Simulation summary

monoclinic C5Zr6 (C2/m) (in the unit cell of Ti6C5) was studied in DFT (PBEsol), where its DOS within ~0.4 eV of E_F equals 0.252 states/eV per atom.

HfTi4S4Se6 (P3m1) (-3.6% uniaxial strain along [1-100], other dimensions held) was studied in HSE06+D3(BJ), where its DOS within ~0.4 eV of E_F equals 0.172 states/eV per atom, its strain-induced change in total energy equals 12.63 meV per atom and its uniaxial stress (+ tensile, − compressive) equals -5.603 GPa.